{"formula": "amorphous gallium-zinc oxide (5:1 Ga:Zn)", "case": "O atom (neighbours Ga at 1.86 Å (which has 4 O), Ga at 1.86 Å (4 O), Ga at 1.95 Å (5 O)), defect-free, quenched sample 4, rearranged to a lower form, 1 eV broadening, energy scale calibrated to ZnO's measured peak", "xc": "LAK with a full core hole on r2SCAN geometries", "remark": "such values missed their lab check; a learned potential made the glass", "oxygen K-edge absorption peak energy (5th of 5 peaks) [eV]": 545.7}
{"formula": "amorphous InGaZnO4 surface with 6.9 OH groups per nm²", "case": "band of the Si-N stretch of N bonded to two C and Si (mixed with the symmetric N-C stretch of CH3 bonded to N; one mode per cell) at the reacting site before the step O-H* + O-SiMe2(NMe2)* → (O)2SiMe2* + HNMe2 (earlier: SiMe2(NMe2)2 binds at O-H and loses NMe2 as HNMe2), 1.2 nm² cell", "xc": "rev-vdW-DF2", "remark": "not checked against measurements; one small patch, and a learned potential made the glass", "infrared intensity I_⊥ (per cell, field perpendicular to the surface plane) [km/mol]": 19}
{"formula": "cluster of 3 Re atoms on Si(111) with each top Si atom bonded to one CH3", "case": "lowest form found, unreacted with the surface", "xc": "DFT (PBEsol)", "remark": "the same calculation in r2SCAN+rVV10 missed its lab check; rests on an intact structure that is metastable against reacting with the surface; a cluster changed between flat and heaped in this method; the flat form may be barely stable, or a saddle", "E_b/n relative to isolated adatoms (positive = attractive) [eV]": 3.31, "energy cost of splitting off one atom as an isolated adatom [eV]": 5.09, "energy per metal atom referenced to the bulk phase of the metal [eV]": 5.41, "average binding energy per atom of the supported cluster, free-atom reference (positive = bound) [eV]": 3.38}
{"formula": "P4mm PbTiO3(001) slab between two RuO2-terminated SrRuO3(001) electrodes held at the same potential", "case": "17 cation planes thick, ending in PbO, cubic perovskite SrRuO3 strained to fit the film, abrupt single-domain model, with Ca in place of all the outermost cations at its top interface, polarized away from the top interface", "xc": "RPBE on r2SCAN+rVV10 geometries", "remark": "not checked against measurements; sensitive to spin; a band edge is near the Fermi level in r2SCAN+rVV10, so carriers may spill into the film; a band edge is near the Fermi level in r2SCAN+rVV10, so carriers may spill into the film in the reference capacitor", "change in conduction band offset at the top electrode relative to the stoichiometric interface [eV]": 0.13}
{"formula": "inward hopping of F at the W (110) facet", "case": "1.8 F atoms/nm², from its most stable site up to 2.15 Å deep to that 2.15 to 4.3 Å deep", "xc": "rev-vdW-DF2", "remark": "not checked against measurements; not the effective barrier, as the route passes a lower minimum that would trap the atom", "saddle-point energy relative to the initial site, ZPE not included [eV]": 1.51}
{"formula": "bare GaN(10-10)", "case": "O atom (bonded to H and O, and to Ga of the surface) of intact adsorbed H2O2, coverage 1.01 per nm²", "xc": "r2SCAN ΔSCF on r2SCAN+rVV10 geometries", "remark": "not checked against measurements; at best metastable, as a reacted form is lower", "initial-state contribution to the O 1s XPS shift relative to O bonded to H and O in the isolated H2O2 molecule [eV]": 1.77}
{"formula": "hafnon (HfSiO4)", "case": "pair made of a nitrogen-on-oxygen substitution and a boron-on-silicon substitution, in its lowest form at each charge", "xc": "r2SCAN meta-GGA", "remark": "the pair may not be bound; not checked against measurements", "relaxation volume of the defect with charge -2, electron chemical potential at the VBM [Å³]": -1.9, "relaxation volume in charge state -2 with the Fermi level at the conduction band minimum [Å³]": -9.8, "strain derivative of the defect formation energy, dE_f/dε, for biaxial tension in the (001) plane, q = -2, E_F at the VBM [meV/%]": 34, "strain derivative of the defect formation energy for uniaxial stress along [100] (tensile strain positive), charge state -2, E_F at the VBM, minimum over defect orientations [meV/%]": 14, "max. dE_f/dε over orientations (uniaxial stress ∥ [100], tensile ε > 0, q = -2, E_F = E_VBM) [meV/%]": 18}
{"formula": "NaCl", "sg": "No. 225", "case": "in shear on (111) along [11-2], other stresses relaxed", "xc": "RPBE", "Cauchy shear stress at 21% shear strain [GPa]": 2.37, "Cauchy shear stress at 24.5% shear strain [GPa]": 2.60, "Cauchy shear stress at 25.4% shear strain [GPa]": 2.65}
{"formula": "Hf-doped InP (F-43m, 6.1×10²⁰ cm⁻³, 3.12% of In sites substituted)", "case": "periodic array of neutral dopants, at the undoped r2SCAN+rVV10 lattice, no spin-orbit coupling", "xc": "r2SCAN meta-GGA", "remark": "the same calculation in HSE06 missed its lab check; dopant states pin the Fermi level, so the carrier count is an estimate", "Fermi energy referenced to the VBM [eV]": 1.700, "absorption-edge blueshift [eV]": 0.660}
{"formula": "bilayer of H-WSeTe (Se-W-Te from the bottom) on H-WSeTe (Te-W-Se from the bottom) sliding from AbA BcB to AbA CaC stacking", "case": "sites lettered from the bottom, anions in capitals", "xc": "DFT-LDA", "remark": "not checked against measurements", "shear DW energy (FK model) [eV/nm]": 1.102, "Frenkel-Kontorova tensile soliton energy [eV/nm]": 1.697, "width of a tensile domain wall in the Frenkel–Kontorova model [nm]": 5.49}
{"formula": "amorphous Ga-Zn oxide (Ga:Zn = 1:5)", "case": "Zn atom (with a share of the trapped electrons; neighbours O at 2.03, 2.04 and 2.08 Å; nearest metal Ga at 2.48 Å; 2.61 Å from the defect) at interstitial H (charge -1; as a hydroxyl; nearest metals Zn at 2.4 Å, Zn at 2.5 Å, Zn at 2.5 Å, Zn at 2.6 Å and Ga at 2.8 Å)", "xc": "r2SCAN ΔSCF", "remark": "not checked against measurements; a learned potential made the glass; metals trap two of the electrons, and in HSE06 such forms are almost never as stable as charge +1; includes a lasting rearrangement of the glass; without the cell's charged background, about 0.2 eV higher per unit of positive charge", "Zn 2p chemical shift in binding energy, referenced to the average of all Zn sites in the defect-free film [eV]": 0.21}
{"formula": "vapor-phase conversion of MoO2I2 and SiCl4 into MoO2ClI and SiCl3I by exchange of ligands", "xc": "ωB97X-D3(BJ)", "internuclear separation of the reacting Mo–I bond in the first reactant [angstrom]": 2.57, "Mayer bond order of the reacting Mo-I bond in the first reactant": 1.12, "q_Hirshfeld(Mo) in the first reactant [e]": 0.75, "length of the reacting Si–Cl bond in the second reactant [angstrom]": 2.02, "Si-Cl Mayer BO (reacting bond, reactant 2)": 1.25, "Hirshfeld charge at the Si center of the second reactant [e]": 0.34}
{"formula": "pristine MgO(100)", "case": "F atom (in C4F5; bonded to C; F-C 1.37 Å) of reacted hexafluorobutadiene (split into C4F5 (on Mg and O) and F (on Mg)), coverage 0.71 per nm²", "xc": "PBEsol ΔSCF on r2SCAN+rVV10 geometries", "remark": "not checked against measurements; other products may be lower", "F 1s BE shift from gas-phase C4F6 F bonded to C with a 1.31 Å F–C bond [eV]": -3.55}
{"formula": "V_O–H complex near the Al2O3/cation-terminated In0.5Ga0.5As(001) interface", "case": "0.1 Å into the In0.5Ga0.5As from interface 1, the upper cation-terminated (001) face of In0.5Ga0.5As against Al2O3", "xc": "HSE06 hybrid DFT", "remark": "one site in one model; the passivant doesn't stay bonded at the defect; this method missed its lab check", "isotropic In-115 hyperfine coupling constant of the atom with the largest spin density, charge state 0 [MHz]": 8494.8}
{"formula": "antiferrodistortive SrTiO3", "case": "pair made of a magnesium-on-titanium substitution and an aluminum-on-titanium substitution, charge -1, atom: Mg with 5 O at 1.97 to 2.02 Å, part of the defect", "xc": "HSE06 ΔSCF on r2SCAN geometries", "remark": "such values missed their lab check, which had only other elements; the frozen core may make Mg's shifts 10 to 20% too large", "Mg 2p binding energy minus that of magnesium substituting for titanium in charge state -2 [eV]": 0.48}
{"formula": "wurtzite ZnO", "sg": "P63mc", "case": "Hg on Zn's site, in its lowest form at each charge", "xc": "HSE06 hybrid DFT", "remark": "not checked against measurements", "change in defect formation energy at -1.5% volumetric strain under hydrostatic deformation, charge state 0 [meV]": 128, "change in defect formation energy at +1.5% volumetric strain under hydrostatic deformation, charge state 0 [meV]": -124, "E_form(ε_biax = -2%) − E_form(ε_biax = 0), (001) plane, q = 0 [meV]": 161, "E_form(ε_biax = +2%) − E_form(ε_biax = 0), (001) plane, q = 0 [meV]": -180, "formation energy change ΔE_form of the defect in charge state 0 (uniaxial stress ∥ [100], -1% strain) [meV]": 23, "formation energy change ΔE_form of the defect in charge state 0 (uniaxial stress ∥ [100], +1% strain) [meV]": -26}
{"formula": "α-cristobalite SiO2(101) with 2.4 OSiMe3 and 2.4 OH per nm²", "case": "C atom (in a molecule with no bond to the surface; bonded to 2 H, N and C; one of 8 alike) of intact adsorbed Hf(NEt2)4, coverage 0.61 per nm²", "xc": "r2SCAN on r2SCAN+rVV10 geometries", "remark": "one of several forms of this termination", "ground-state q_Bader(C) [e]": 0.41, "final-state partial charge on C from Bader analysis, including the charge of the core hole [e]": -0.73, "gain in QTAIM electron population of the adsorbate due to the core hole (exaggerates the charge transfer)": 0.05, "spread of initial-state C 1s binding-energy shifts over like sites (maximum minus minimum) [eV]": 0.35}
{"formula": "AlAs", "sg": "F-43m", "case": "recoiling Al atom, bonded to 4 As, 144-atom cell at 0 K, kicked about 3° off [111], 3° from pointing at a bonded neighbour, on a line that passes 0.1 Å from the As atom 2.5 Å ahead, one trajectory after a recoil of 24.8 eV", "xc": "r2SCAN molecular dynamics", "PE at 409.22 fs, referenced to the perfect lattice [eV]": 16.19, "PE at 608.88 fs, referenced to the perfect lattice [eV]": 15.67}
{"formula": "theta-Al2O3", "sg": "C2/m", "case": "F on O's site next to N on O's site, charge -1, spin 1/2, on the O site with 3 Al at a mean 1.83 Å and the O site with 4 Al at a mean 1.93 Å, about C1 symmetry, nucleus: Al with 6 O at 1.78 to 2.04 Å, 3.23 Å from the atom with the most spin", "xc": "HSE06 hybrid DFT", "remark": "this charge is never the stable one; the isotropic part lacks core polarization", "aluminum-27 A-tensor principal value closest to zero [MHz]": 77.9, "intermediate-magnitude principal component of A(²⁷Al) [MHz]": 77.9, "principal ²⁷Al hyperfine coupling of largest magnitude [MHz]": 86.3}
{"formula": "Mo", "sg": "No. 229", "case": "(100) cleavage through a layer of substitutional Li on Mo sites, 2.52 Li per nm² or 1 per 4 primitive cells of the plane, neutral cell, cut between atomic planes 1.58 Å apart", "xc": "r2SCAN meta-GGA", "remark": "not checked against measurements; r2SCAN probably overstates the clean faces' magnetism", "change in rigid work of separation per Li atom relative to the pure crystal [eV]": -2.78, "ideal cleavage strength (rigid separation) [GPa]": 37.8, "change in peak cohesive stress (σ_max − σ_max,pure)/σ_max,pure [%]": -11.9}
{"formula": "protonolysis reaction SiBr4(g) + CH3CH(CH3)OH(g) → SiBr3OCH(CH3)2(g) + HBr(g)", "xc": "transition-state theory with Eckart tunneling on PBE0-D3(BJ)//ωB97X-D3(BJ)", "remark": "the same calculation in ωB97M-V missed its lab check on rates; part of the path wasn't followed, so the barrier may be higher", "log10 of the high-pressure-limit rate constant (cm³ molecule⁻¹ s⁻¹) at 100 °C": -21.7, "log10 of the high-pressure-limit rate constant (cm³ molecule⁻¹ s⁻¹) at 200 °C": -20.4, "log10 of the high-pressure-limit rate constant (cm³ molecule⁻¹ s⁻¹) at 300 °C": -19.5, "log10 of the high-pressure-limit rate constant (cm³ molecule⁻¹ s⁻¹) at 400 °C": -18.9}
{"formula": "PtAl2", "sg": "No. 225", "case": "fluorite-type structure, in hydrostatic tension", "xc": "r2SCAN meta-GGA", "remark": "past the first instability in r2SCAN", "min. Pt-Al distance at max. stress (neighbors defined at zero strain) [angstrom]": 2.91, "maximum Pt–Al bond length at peak stress (bonds as defined in the unstrained crystal) [angstrom]": 2.91, "minimum Al–Al distance at maximum stress among atoms that are neighbors in the unstrained crystal [angstrom]": 3.36, "longest Al–Al bond length at peak stress (bonds as defined in the unstrained crystal) [angstrom]": 3.36}
{"formula": "niobium interstitial in amorphous Ta39Al14N47", "case": "relaxed from the largest voids, mean over sites", "xc": "r2SCAN meta-GGA", "remark": "this method missed its lab check; a learned potential made the glass; single hops understate the barrier to diffusion", "smallest single-jump activation barrier [eV]": 1.69, "E_sol at the saddle point of the easiest hop, referenced to bulk Nb [eV]": 2.79}
{"formula": "rutile GeO2", "case": "iron in an interstitial position", "xc": "r2SCAN meta-GGA", "remark": "a lower state may be missing", "N_unpaired (q = +3)": 1, "N_unpaired (q = +1)": 1, "Fe site-projected magnetic moment inside the PAW augmentation sphere, defect charge +3 [μB]": 0.96}